{"compound": "self-trapped holes (a peroxide at charge +2) in amorphous In-Ga-Zn oxide (In:Ga:Zn = 2:3:1)", "system": "atoms within a few Å of an O site at the top of the valence band, original bond lengths to Ga 1.90 Å, to Zn 1.96 Å and to In 2.09 Å, E_F at E_C, against the perfect film", "method": "DD-PBE0", "remark": "a learned potential made the glass; not checked against measurements, and a related check on crystals missed; one site in one model", "defect formation energy E^f[X^q] for q = +2 [eV]": 4.05}
{"compound": "cubic ordered Mg0.125Zn0.875Se", "space_group": "F-43m", "system": "Cr_Zn center, ordered compound, not a random alloy, Wyckoff site 4b, 4 × Se at d_avg = 2.47 Å", "method": "HSE06 hybrid DFT", "remark": "this method missed its lab check", "upper limit of the stable charge-state range [e]": 1, "lowest stable charge state [e]": -1}
{"compound": "SiHCl3* → SiHCl2* + Cl* on TaSi2(10-12), Si-terminated, 7.9 CH3 nm⁻² precoverage", "system": "supercell area of 1.53 nm²", "method": "r2SCAN+rVV10//rev-vdW-DF2", "remark": "the same calculation in rev-vdW-DF2 missed its lab check on clean surfaces' barriers; the surface itself rearranges; the layer rearranges into a higher form than its reference, and a lower one may exist; an adsorbed state may be short-lived; the layer has a lower arrangement that the search missed; the barrier may be too high, as the path starts above the reactants' lowest state; the barrier may be too low, as DFT didn't follow the whole path", "reverse activation barrier from the separately adsorbed products [eV]": 2.44}
{"compound": "adsorbed Ag monomer on Al(111) stretched biaxially by 3%", "method": "r2SCAN+rVV10", "ΔE for adatom–surface atom exchange [eV]": 0.176}
{"compound": "protonolysis reaction AlH(CH3O)(CH3)(g) + CH3OH(g) → AlH(CH3O)2(g) + CH4(g)", "method": "transition-state theory with Eckart tunneling on PBE0-D3(BJ)//ωB97X-D3(BJ)", "remark": "the same calculation in ωB97M-V missed its lab check on rates; overstated, as the saddle lies below the reactants", "log₁₀[k_∞(100 °C)/(cm³ molec⁻¹ s⁻¹)]": -12.0, "log₁₀[k_∞(200 °C)/(cm³ molec⁻¹ s⁻¹)]": -12.5, "log₁₀[k_∞(300 °C)/(cm³ molec⁻¹ s⁻¹)]": -12.8, "log₁₀[k_∞(400 °C)/(cm³ molec⁻¹ s⁻¹)]": -13.0}
{"compound": "an O vacancy with added N near the interface of Al2O3 on GaN(0001)", "system": "0.8 Å into the amorphous Al2O3 from interface 1, the Ga face, (0001), of GaN against Al2O3", "method": "r2SCAN meta-GGA", "remark": "one site in one model; a lower structure may be missing; not checked against measurements", "reaction energy ΔE of passivation by atom exchange with N2 molecules, for a Fermi level in the middle of the GaN band gap (ΔE < 0 if exothermic) [eV]": -0.28, "energy of passivation by NH3 with release of 3/2 H2 (exothermic if negative), Fermi level at mid-gap of GaN [eV]": 0.71}
{"compound": "gas-phase silyl group transfer between Ga(CH3)3 and SiH2Cl2 producing Ga(SiHCl2)(CH3)2 and CH4", "method": "ωB97X-D3(BJ)", "298 K reaction entropy at 1 bar [J/(mol K)]": -8.4}
{"compound": "hydroxylated wurtzite ZnO(10-10), with 3.0 terminal OH, 3.0 bridging OH and 3.0 H2O per nm²", "system": "surface Zn atom (bonded to 4 O, and to O of the adsorbate; 1.4 Å below the adsorbate-free surface's top heavy atom) beside reacted acetic acid (split into C2H3O2 (on Zn) and H (on O)), coverage 0.75 per nm²", "method": "HSE06 ΔSCF on r2SCAN+rVV10 geometries", "remark": "its calibration, in a metal, may not carry over; other products may be lower", "Zn 2p3/2 BE (vs. E_vac of the adsorbate-free surface, one-point calibration to experiment) [eV]": 1026.29}
{"compound": "Mo", "space_group": "Im-3m", "system": "ordered substitutional alloy with Li occupying 1/16 of the Mo sites, uncharged Mo15Li ordered cell, symmetry Pm-3m, pulled along [100] under uniaxial stress", "method": "DFT (PBEsol)", "remark": "not checked against measurements; earlier instabilities weren't tested", "ideal tensile strength (ITS, first local maximum in true stress) [GPa]": 26.1, "engineering strain corresponding to the ideal tensile strength [%]": 12.5, "Δσ_ideal/σ_ideal(pure host) [%]": -13.3}
{"compound": "SnS-type monolayer Sn2STe with Sn and S in the upper half and Sn and Te in the lower half", "system": "nonpolar reference, fully relaxed", "method": "r2SCAN+rVV10", "remark": "not checked against measurements; the gap closes away from the polar form, so it's sensitive to the k-mesh", "energy referenced to the polar state [meV per 4-atom cell]": 146.58}
{"compound": "amorphous Ga-Zn oxide (Ga:Zn = 1:1)", "system": "O atom (neighbours Ga at 1.87 Å (which has 3 O), Zn at 1.91 Å (4 O), Zn at 1.96 Å (4 O); 2.74 Å from the defect) at an O vacancy holding one H (charge -1; as H on metal; the missing O was bonded to 2 Ga and 1 Zn; nearest metals Zn at 1.7 Å, Ga at 1.7 Å, Ga at 2.1 Å, Zn at 3.4 Å and Ga at 3.5 Å)", "method": "r2SCAN ΔSCF", "remark": "not checked against measurements; a learned potential made the glass; metals trap two of the electrons; without the cell's charged background, about 0.2 eV higher per unit of positive charge", "O 1s core-level binding energy shift relative to the O average in the defect-free film [eV]": -0.82}
{"compound": "reaction Rh(Me-amd)(CO)2(g) + AlH3(N(CH3)3)(g) → Rh(s) + AlH2(Me-amd)(g) + N(CH3)3(g) + 2 CO(g) + 1/2 H2(g)", "system": "Me-amd: N,N'-dimethylacetamidinate", "method": "RPBE//rev-vdW-DF2", "remark": "this method missed its lab check, putting depositions too far uphill", "electronic contribution to the reaction energy [eV]": 0.40, "Gibbs free energy change at 200 °C for gaseous reactants and products each at 1 bar [eV]": -1.41, "Gibbs free energy change at 300 °C for gaseous reactants and products each at 1 bar [eV]": -1.75, "Gibbs free energy change at 400 °C for gaseous reactants and products each at 1 bar [eV]": -2.09}
{"compound": "(100)-oriented TiN with 1.4 × 10¹⁴ fluorine atoms/cm² added to its bare surface", "system": "recoil ejection of TiF from the surface, center-of-mass impulse on TiF along the outward normal, with its Ti atom 1.83 Å below the highest atom and 5 Ti-N bonds to the substrate, cell area 0.71 nm², T = 0 K", "method": "RPBE on r2SCAN geometries", "remark": "not checked against measurements", "unrelaxed binding energy of TiF (cost of removal as a neutral unit, all atoms fixed) [eV]": 7.50}
{"compound": "near-interface Si dangling bond backbonded to 2 Si + 1 O, SiO2 on Si(001), model 3", "system": "0.7 Å into the Si from interface 2, total charge -1, reaction: Si-H + H in a bond of the channel → bare Si + H2", "method": "r2SCAN meta-GGA", "remark": "one path at one site in one model; the bonds that change differ from those named; the products have a lower arrangement; the same calculation in HSE06 missed its lab check", "energy of the final state relative to the neutral dangling bond alone, H2 in the gas and an electron at the conduction edge of Si [eV]": 0.89}
{"compound": "wurtzite GaN", "space_group": "P63mc", "system": "B on Ga's site next to Cd on Ga's site, in its lowest form at each charge", "method": "HSE06 hybrid DFT", "remark": "not checked against measurements", "formation energy change ΔE_form at the VBM for defect charge -1 and a -1.5% hydrostatic change in cell volume [meV]": -98, "formation energy change ΔE_form at the VBM for defect charge -1 and a +1.5% hydrostatic change in cell volume [meV]": 90, "change in defect formation energy at -2% biaxial strain in the (001) plane for charge state -1, with the Fermi level at the VBM [meV]": -265, "change in defect formation energy at +2% biaxial strain in the (001) plane for charge state -1, with the Fermi level at the VBM [meV]": 60, "E_form(ε = -1%) − E_form(ε = 0), uniaxial σ ∥ [100], q = -1, E_F = E_V, lowest-energy orientation [meV]": -93, "E_form(ε = +1%) − E_form(ε = 0), uniaxial σ ∥ [100], q = -1, E_F = E_V, lowest-energy orientation [meV]": -22}
{"compound": "AlN", "system": "vanadium dopant on an Al site, charge +1, spin 1/2, about Cs symmetry, nucleus: Al with 4 N at 1.88 to 1.92 Å, 3.12 Å from the atom with the most spin", "method": "HSE06 hybrid DFT", "remark": "sensitive to the k-mesh; rough, as it's sensitive to the k-mesh; the isotropic part lacks core polarization", "²⁷Al Fermi contact coupling A_iso [MHz]": 0.39, "²⁷Al anisotropic hyperfine constant b (A∥ = a + 2b) [MHz]": 0.49}
{"compound": "amorphous 3:1:1 indium-gallium-zinc oxide", "system": "O atom (bonded to 3 In and 1 Ga; 3.08 Å from the defect) at interstitial H (charge -1; as a hydroxyl; nearest metals Zn at 2.3 Å, In at 2.5 Å, Zn at 2.5 Å, In at 2.7 Å and In at 3.0 Å)", "method": "LAK on r2SCAN geometries", "remark": "such values missed their lab check; a learned potential made the glass; metals trap two of the electrons, and in HSE06 such forms are almost never as stable as charge +1", "C_Q(¹⁷O) [MHz]": -1.60}
{"compound": "amorphous In-Ga-O with In:Ga = 3:1", "system": "O atom (neighbours Ga at 1.81 Å (which has 4 O), Ga at 1.87 Å (5 O), In at 2.20 Å (6 O)), undefected host, quenched structure no. 5, broadening width 1 eV, energies corrected to reproduce the experimental peak in ZnO", "method": "r2SCAN with a full core hole", "remark": "not checked against measurements; a learned potential made the glass", "O K-edge XANES peak height (absolute cross section, peak 1 of 3) [Mb]": 1.18, "oxygen K-edge photoabsorption cross section at peak 2 of 3 [Mb]": 0.76, "O K-edge XAS peak height (absolute cross section, 3rd of 3 peaks) [Mb]": 0.77}
{"compound": "C-for-Si substitution in the near-interface region of SiO2 on polar-oriented 4H-SiC", "system": "1.4 Å into the 4H-SiC from its (000-1) carbon-face interface with SiO2 (interface 2)", "method": "HSE06 hybrid DFT", "remark": "one site in one model; includes a wider rearrangement of the stack; this method missed its lab check", "trap energy E_T − E_V for the +2/0 transition, with E_V of 4H-SiC [eV]": 0.53}
{"compound": "zinc-blende GaP", "space_group": "F-43m", "system": "Sb on Ga's site, net spin 0 μB at charge 0 and 1 μB at charge -1", "method": "HISS", "remark": "such values missed their lab check", "optical ionization energy (vertical) for electron detrapping from charge -1 [eV]": 0.48, "vertical emission energy for radiative capture of a hole by the defect in charge state -1 [eV]": 2.06}
{"compound": "GaP (space group F-43m) doped with 7.7×10²⁰ cm⁻³ Be occupying 3.12% of the Ga sublattice", "system": "periodic dopants in the neutral charge state, lattice vectors of the r2SCAN-relaxed undoped host, spin-orbit effects omitted", "method": "LAK on r2SCAN geometries", "remark": "the same calculation in HSE06 missed its lab check", "conductivity effective mass of the undoped host with the same number of holes in the rigid-band model [m_0]": 0.486, "unscreened plasmon energy of the undoped host at matched hole density in the rigid-band approximation (RBA) [eV]": 1.48}
{"compound": "Ti", "space_group": "P63/mmc", "system": "Cr on Ti's site", "method": "PBEsol on r2SCAN geometries", "μ(Cr) [μB]": 2.22}
{"compound": "the aqueous half-reaction [VOCl2(OH)(H2O)]⁻ + H2O + H⁺ + e⁻ ⇌ [VCl2(OH)2(H2O)2]⁻", "method": "LC-ωPBE-D3(BJ)/SMD//B3LYP-D4 with no outer waters", "remark": "the same calculation in ωB97M-V/SMD missed its lab check; the method's mean absolute error on like measurements is 0.44 V", "standard electrode potential vs SHE [V]": 0.27}
{"compound": "perovskite BaZrO3 with 1 La_Ba and 1 Na_Ba substitutions in 8 formula units", "system": "most stable of the configurations tested, unstressed P-4m2 structure", "method": "r2SCAN+rVV10", "remark": "not checked against measurements", "average Ba bond length [Å]": 2.899, "shortest bond distance involving barium [Å]": 2.723, "ECoN(Ba)": 10.8, "largest barium shift from the ideal position [Å]": 0.04, "average Na bond length [Å]": 2.819, "shortest bond distance involving sodium [Å]": 2.647}
{"compound": "vapor-phase conversion of RuH2(PF3)3 into RuH3(SiH3)(PF3)3 via SiH4 oxidative addition", "method": "PW6B95-D3(BJ)//ωB97X-D3(BJ)", "remark": "the same calculation in ωB97M-V missed its lab check on transition metals' reaction enthalpies; an atom bridges the metal and another atom in the product; the path may end in a higher isomer of the product", "molar reaction enthalpy Δ_rH at T = 298 K [kJ mol⁻¹]": -99.6}
{"compound": "BP (F-43m) with Be on 6.25% of the B sites (2.7×10²¹ cm⁻³)", "system": "periodic array of neutral dopants, at the undoped r2SCAN lattice, no spin-orbit coupling", "method": "HSE06 on r2SCAN geometries", "remark": "not checked against measurements", "number of free holes per dopant atom": 1, "theoretical E_g (undoped host) [eV]": 1.962}
{"compound": "Al/Ru-terminated RuAl(110) with B in a subsurface interstitial position", "system": "B in its lowest-energy position at 2.15–4.3 Å depth, 1.3 atoms nm⁻²", "method": "rev-vdW-DF2", "remark": "this method missed its lab check on pure metals", "energy change on absorbing one boron atom from BH3 gas, leaving 3/2 H2 in the gas phase (negative if energy is released) [eV]": -0.33, "E_rel with respect to B_ads [eV]": 1.00}
{"compound": "Pca2₁ HfO2 with 6.25% Ba on cation sites, compensated by vacancies on 3.12% of O sites", "system": "(111) film, equibiaxial strain 0%, one SQS realization (Hf30Ba2O62), lowest unconstrained path found for polarization switching in 32 f.u.", "method": "HSE06 on r2SCAN+rVV10 geometries", "remark": "not checked against measurements", "ferroelectric switching barrier [meV per formula unit]": 31.3}
{"compound": "amorphous 1:1:4 indium-gallium-zinc oxide", "system": "O atom (neighbours Zn at 1.95 Å (which has 4 O), Zn at 2.04 Å (3 O), Zn at 2.05 Å (4 O), In at 2.14 Å (5 O); 2.53 Å from the defect) at an O vacancy holding one H (charge +1; as H on metal; the missing O was bonded to 1 In and 3 Zn; nearest metals Zn at 1.8 Å, Zn at 1.8 Å, Zn at 2.0 Å, In at 2.4 Å and Ga at 3.6 Å)", "method": "HSE06 on r2SCAN geometries", "remark": "such values missed their lab check; a learned potential made the glass", "C_Q(¹⁷O) [MHz]": -2.33, "quadrupole asymmetry parameter η": 0.79}
{"compound": "Ge(100)-(2×1), with one SH and one H on each dimer, and every SH on the same side of the row", "system": "band of the bend of SH bonded to Ge (the higher in wavenumber of 2 such; one mode per cell) at the reacting site before the step S-H* + SiMe3(NMe2) → S-SiMe3* + HNMe2, 1.3 nm² cell", "method": "rev-vdW-DF2", "remark": "not checked against measurements", "per-cell infrared absorption intensity for light polarized normal to the surface [km/mol]": 0.6}
{"compound": "gaseous SnCl4(NMe3)", "system": "name: tetrachloro(trimethylamine)tin", "method": "binary-encounter-Bethe (BEB) theory on G0W0 levels//ωB97X-D3(BJ)", "remark": "not checked against measurements", "100 eV total electron ionisation (EI) cross-section [Å²]": 27.2, "200 eV total electron ionisation (EI) cross-section [Å²]": 21.0, "500 eV total electron ionisation (EI) cross-section [Å²]": 12.1, "1000 eV total electron ionisation (EI) cross-section [Å²]": 7.23}
{"compound": "the aqueous cleavage of the Ga-O bond of GaCl2(H2O)-OGa(OH)2(H2O) (a cluster model of Ga2O3) by HCl", "system": "3 further explicit waters, etchant at 1 mol/L, its parts already together, a path on which the metal first binds the new group", "method": "B3LYP-D4/C-PCM", "remark": "this method missed its lab check; the metal has fewer neighbors than in many solids, so may react far more easily than its film; the metal may hold too few waters; ωB97M-V's barriers on metals are below measured ones; forms with a further bridge, which can be much lower, were left out", "free-energy increase ΔG at 25 °C between the two states identified by ωB97M-V as setting the barrier [kJ mol⁻¹]": 29.8}